First-principles data

LDA gives Ag3Cl2F [I4/mmm] (remark: doubtful: it includes the strain energy of another functional's geometry) a formation energy referenced to the Fm-3m phases of AgF and AgCl of -5.774 meV atom⁻¹.
PBE predicts that tetragonal Ag3ClF2 [No. 139] (remark: doubtful: the cell and its end members may not have kept one structure) has a formation energy referenced to the Fm-3m phases of AgF and AgCl of 16.15 meV atom⁻¹.